monoclinic lead tin zinc telluride Pb2SnZnTe4 (space group Pm) by MACE-MPA-0 (machine-learned potential) (remark: without LO-TO splitting) => top optical phonon 174 cm⁻¹
hexagonal calcium platinum gold phosphide Ca2PtAuP2 (space group P-6m2), +4.5% (001) biaxial strain, out-of-plane dimension fixed by SevenNet-0 (machine-learned potential) (remark: without LO-TO splitting) => top optical phonon 248 cm⁻¹
ScPt2Si2 (space group I4/mmm), on the lattice of ScNi2Si2 by PBEsol (remark: without LO-TO splitting) => top optical phonon 764 cm⁻¹
tetragonal silver copper chloride Ag3CuCl4 (space group I-42m), (100) biaxial strain, ε = +1.2% by HSE06 (remark: without LO-TO splitting) => top optical phonon 213 cm⁻¹
K2NiF4-type Rb2MgF4 (space group I4/mmm), +3% uniaxial strain along [100] by r²SCAN (remark: without LO-TO splitting) => top optical phonon 442 cm⁻¹
monoclinic CsKAs2O4 (space group C2), with the lattice vectors of CsKSb2O4 by r²SCAN (remark: without LO-TO splitting) => top optical phonon 710 cm⁻¹
monoclinic strontium ruthenium cadmium oxide Sr2RuCdO6 (space group C2/m) by PBEsol (remark: without LO-TO splitting) => top optical phonon 715 cm⁻¹
NbW4Mo (space group P3m1) by PBEsol (remark: without LO-TO splitting) => top optical phonon 260 cm⁻¹